| formula | space group | case | functional | remark | γ_surf [J m⁻²] |
|---|---|---|---|---|---|
| NbGeAs | P4/nmm | (100) facet, slab thickness = 10.7 Å | LDA | doubtful: it includes the strain energy of another functional's geometry | 1.82 |